Simulation summary

## MgIn2Se4, two-dimensional (2D) nanosheet
WC results
E_vac − E_VBM: 5.26 eV

## VW3Si8 in #71
PW91 results
remark: doubtful: the average over energy may be far from the value at the Fermi level itself, and can even change the other way
density of states within about 0.4 eV of the Fermi energy: 0.246 states/eV per atom

## ordered Ga0.5Al0.5As0.5Sb0.5 in #160
PBE results
remark: doubtful: the gap is so narrow that the bands may be inverted
electron effective mass m*: 0.05 mₑ

## HScO2 in #205
PBE results
hole effective mass (harmonic mean over directions): 0.953 mₑ

## In2GaP2Bi in #156, -1% biaxial strain parallel to (0001)
LDA results
volume per atom: 26.2 Å^3/atom

## AlBN2 in #59
LDA results
calculated smallest valence-to-conduction band gap at the same k-point: 3.708 eV

## SrGeF2I2 in #166
rev-vdW-DF2 results
volume per atom: 26.4 Å^3/atom

## ordered InSe0.75S0.25 in #156, ordered, space group P3m1, 0% unlike pairs
PBE+D3 results
remark: doubtful: it includes the strain energy of another functional's geometry
configurational energy relative to the ordered P3m1 structure containing 17% unlike pairs: -0.087 meV per atom

## β-Si3N4, uniaxial strain ε = +3.6% along [1-100]
PBE results
remark: doubtful
electron effective mass m*: 0.71 mₑ
expt.: Si3N4 (amorphous): electron mass = 0.5 m_e (film, approximate value)

## IrPdNi6Si8 in Pm
PBEsol results
volume per atom: 12.5 Å^3/atom

## CaLa2HfZn4 in R-3m
SCAN results
density of states within about 0.2 eV of the Fermi energy: 0.927 states/eV per atom

## Lu2FeAlO6 in #87
PBEsol results
remark: not the ground state
density of states within about 0.2 eV of the Fermi energy: 0.553 states/eV per atom
spin polarisation near the Fermi level: -66.08 %
maximum local spin moment: 2.614 μB

## Sc2InGaO6 in P-3m1
vdW-DF-C09 results
hole effective mass (harmonic mean over directions): 0.640 mₑ

## Ta5NbN3 in #8
MACE-MPA-0 (machine-learned potential) results
lowest zone-center optical phonon frequency (negative if imaginary): 97.86 cm⁻¹

## Mg2CdSn5O8 in #6, at 2 GPa
r2SCAN+D3(BJ) results
volume per atom: 16.1 Å^3/atom

## Ni2Cu3 in #12, -1% biaxial strain parallel to (001)
PBE results
E_strain: 1.931 meV per atom
average of the two in-plane principal stresses (tension taken as positive): -2.452 GPa

## TiWCN in #143, at 2.5 GPa
PBE results
density of states within about 0.4 eV of the Fermi energy: 0.353 states/eV per atom

## LiAlS2 in #47
PBEsol results
remark: doubtful
hole effective mass (harmonic mean over directions): 0.616 mₑ

## FeTaO4 in #22
PBE results
maximum local spin moment: 3.570 μB
expt.: FeTaO4 (P42/mnm): ordered moment = 2.96 μB (for Fe, 77 K)

## ordered MgHf0.5Zr0.5O3 in #123
r2SCAN results
volume per atom: 13.5 Å^3/atom

## Nb3ZrN4 in #12
PET-MAD-S 1.6 (machine-learned potential) results
bulk elastic modulus: 243 GPa

## ordered Ga0.5Al0.5N in #160
PBE0@PBE results
calculated smallest valence-to-conduction band gap at the same k-point: 4.670 eV

## In2BSb3 in #164, (11-20)-plane biaxial strain: +2%, cell clamped out of plane
r2SCAN results
remark: doubtful
E_strain: 5.650 meV per atom

## As2S3 in #2, uniaxial strain ε = -2.25% along [100]
LDA results
electron effective mass m*: 0.67 mₑ